{"formula": "4H-silicon carbide", "case": "(Cl_C + Be_Si) complex, on the hexagonal site of C and the quasi-cubic site of Si, net spin 1 μB at charge 0 and 0 μB at charge -1", "xc": "HISS", "remark": "depends on the cell's size; such values missed their lab check", "vertical photoionization energy for electron emission from charge state -1 [eV]": 1.06, "vertical transition energy for radiative hole capture, initial charge state -1 [eV]": 2.62}